compound & space group & case & method & remark & result \\
\hline
PtRh & R-3m & - & N12 & - & volume 14.4 A^3/atom \\
chlorine monofluoride (ClF) & No. 14 & at 3 GPa & r2SCAN+D3(BJ) & without LO-TO splitting & highest phonon wavenumber at q = 0 (without LO–TO splitting) 687 cm⁻¹ \\
SnTe2 & P-3m1 & - & rVV10 & - & lowest optical phonon frequency at Γ (imaginary shown as negative) 91.74 cm⁻¹ \\
Sr2IrSnN2 & No. 47 & - & DFT (r2SCAN) & - & volumetric mass density 7.238 g/cc; average nearest-neighbor distance ⟨d_NN⟩ 2.232 Å; cell length a 3.739 Å; b 4.438 Å; unit-cell parameter c 7.109 Å; average nearest-neighbor distance at the 2-coordinate Sn site 2.219 Å \\
CdCoSnSe4 & No. 82 & - & DFT (LDA) & not the ground state; doubtful: it includes the strain energy of another functional's geometry & ΔE_f -0.17 eV atom⁻¹ \\
Ge4S2SeTe & No. 12 & on the lattice of Sn4S2SeTe & hybrid DFT (HSE06) & - & calculated band gap E_g 0.64 eV \\
YFe2Ga2C & No. 123 & - & DFT (PBEsol) & - & electronic density of states near the Fermi level (within about 0.2 eV) 0.612 states/eV per atom; Voigt–Reuss–Hill shear modulus 115.9 GPa; VRH Young's modulus 283.5 GPa; elastic constant C11 370.9 GPa; elastic constant C12 109.2 GPa; elastic constant C13 87.36 GPa \\
Mo7Rh & No. 123 & - & DFT (PBEsol) & - & volume 15.2 A^3/atom \\